DFT results

ZnAl2GeN4 (I-42m), (110) facet | band alignment in G0W0 (on r2SCAN's bands) | IP (G0W0) 7.55 eV | EA (G0W0, most stable surface) 2.88 eV
BiSbTe3 (R3m), (0001) surface | band alignment in G0W0 (on r2SCAN's bands) | IP (G0W0) 5.42 eV | EA (G0W0, most stable surface) 4.77 eV
strontium zirconium trioxide (SrZrO3) (R3m), (11-20) facet | band alignment in G0W0 (on r2SCAN's bands) (remark: the crystal distorts in a learned potential) | IP (G0W0) 7.35 eV | EA (G0W0, most stable surface) 1.74 eV
indium monoiodide (InI) (Cmcm), (010) facet | band alignment in G0W0 (on r2SCAN's bands) (remark: about 0.3 eV more on a face of like energy) | IP (G0W0) 5.63 eV | EA (G0W0, most stable surface) 3.52 eV
magnesium hafnate (MgHfO3) (R-3), (11-20) facet | band alignment in G0W0 (on r2SCAN's bands) | IP (G0W0) 9.30 eV | E_vac − E_CBM (G_0W_0) 1.68 eV
Ga2TeSe2 (Cc), (010) facet | band alignment in G0W0 (on r2SCAN's bands) | IP (G0W0) 5.75 eV | EA (G0W0, most stable surface) 4.17 eV
Y2O2(O2) (C2/m), (11-1) facet | band alignment in G0W0 (on r2SCAN's bands) | IP (G0W0) 7.33 eV | EA (G0W0, most stable surface) 0.85 eV
zircon-type calcium chromate(VI), (100) facet | band alignment in G0W0 (on r2SCAN's bands) | IP (G0W0) 8.99 eV | EA (G0W0, most stable surface) 4.26 eV